DFT results

We ran r²SCAN+U+rVV10 on CrNa2F4 (P2_1/c) (remark: the magnetic order is undecided) and found that its net magnetic moment is 0.57 μB per atom.

We ran r²SCAN+rVV10 on ReK2N3 (Cmcm) and found that its net magnetic moment is 0.00 μB per atom.

When Al3Be4LiN6 (P-3m1) is calculated with DFT (r2SCAN), the net magnetic moment is 0.00 μB per atom.

When CrSCl (F-43m) is calculated with DFT-PBE, the net magnetic moment is 0.00 μB per atom.